DFT results

Crystal & Space group & Functional & E_above_hull [meV atom⁻¹] & Cohesive energy [eV/atom] & D_calc [g/cc] \\
\hline
orthorhombic K2Zn3SiAs4 & C222 & r²SCAN & 30 & 2.67 & 4.29 \\